Formula	Space group	Case	Theory	E_vac − E_CBM [eV]
BaPdS2	-	(110) film, about 11 Å thick, with Sr for the outermost Ba	TASK	2.91
CaP4(010) slab	#14	10.3 Å film	DFT (r2SCAN)	3.65